Calculations on tetragonal HgCs2Te2 (I4/mmm, #139) with HSE yield a calculated direct band gap of 2.48 eV.
With r²SCAN, we obtain for monoclinic SnPO3F (Cc, #9) a calculated bandgap of 4.45 eV.
With HSE, we obtain for trigonal PbZnBO3I (P3, #143) a calculated bandgap of 4.52 eV.
With r²SCAN, we obtain for LuSc2Te3 (P63/mmc) a solar-weighted absorptance of a planar surface of 49 %, a −ε_1/ε_2 at 633 nm of 0.62, a R at 633 nm of 46 % and a visible light transmittance of a 10 nm thick film of 72 %.
With r²SCAN, we obtain for hexagonal CsNb3O12SeTe (P6_3, #173) a mean atomic volume of 16.0 Å³/atom.
Calculations on monoclinic LiBO2 with r²SCAN+rVV10 yield a lowest optical phonon frequency at Γ of 116 cm⁻¹ and a max. Gamma-point phonon frequency (incl. LO/TO splitting) of 1609 cm⁻¹.
Measurements on Al11NaO17 (P63/mmc) find a band gap of 6.0 eV (β-alumina). Calculations on diaoyudaoite (Al11NaO17) with HSE yield a calculated bandgap of 6.47 eV.
Calculations on LaThN2I (I4mm) (temperature: 300) with Boltzmann equation in PET-MAD, on a structure that the potential relaxed and DFT didn't yield a relative coherence contribution to the lattice thermal conductivity at 300 K (BTE, machine-learned potential) of 2 %, a four-phonon scattering rate normalized to the total rate for heat-carrying phonons at 300 K (BTE with MLP force constants) of 18 % and a phonon mean free path at which the normalized cumulative κ_L reaches 0.5 (BTE with an MLFF, T = 300 K) of 16.9 nm.
Calculations on trigonal Ge2Sb2Se5 (P-3m1, #164) with HSE yield a calculated bandgap of 0.35 eV.
With r²SCAN+rVV10, we obtain for monoclinic Al2Ca3As4 (C2/c, #15) an electron density-of-states effective mass of 1.49 m₀, a lightest principal electron mass of 0.55 m₀, an effective electron mass m_n* in the direction of largest mass of 1.49 m₀, an energy separation to the next conduction band at the CBM of 0.12 eV, a density of states effective mass of holes m_dh of 0.40 m₀ and a hole effective mass in the lightest direction of 0.17 m₀.
Calculations on rhombohedral HgSrO2 (R-3m, #166) with r²SCAN yield an ε_∞ of 3.55, a lowest optical phonon frequency at Γ of 94 cm⁻¹ and a max. Gamma-point phonon frequency (incl. LO/TO splitting) of 721 cm⁻¹.
Calculations on monoclinic WTeO6 (P2_1/c, #14) with r²SCAN yield a mean atomic volume of 12.3 Å³/atom.